When an O atom (neighbours Zn at 1.90 Å (which has 4 O), Zn at 1.91 Å (3 O), In at 2.03 Å (6 O); 2.78 Å from the defect) at interstitial H (charge -1; as H on metal; nearest metals Zn at 1.7 Å, In at 1.9 Å, In at 3.4 Å, Zn at 3.5 Å and Ga at 3.5 Å) in low-density amorphous InGaZnO4 (4.75 g/cm³) is calculated with DFT-r2SCAN (remark: such values missed their lab check; a learned potential made the glass; usually not the lowest form at this charge; includes a lasting rearrangement of the glass), the ¹⁷O quadrupolar coupling constant C_Q is 4.93 MHz and the EFG asymmetry parameter η is 0.05. We ran ωB97M-V//r2SCAN+rVV10 on atomic S adsorbed on bare α-Al2O3(0001) (coverage 0.73 per nm²) (remark: not checked against measurements) and found that its electronic adsorption energy ΔE_ads, exothermic negative is -1.89 eV. When one Nb atom on free-standing pristine monolayer 1T-HfS2 (where it lands) is calculated with r2SCAN+rVV10 (remark: this method missed its lab check), the out-of-plane distance from the centre plane of the sheet is 2.32 Å. When the reaction VS2(g) + e⁻ → VS⁺(g) + S(g) + 2e⁻ is calculated with B2GP-PLYP-D3(BJ)//ωB97X-D3(BJ) (remark: not checked against measurements; spin-contaminated), the thermodynamic energy threshold E_thr at 0 K is 11.76 eV.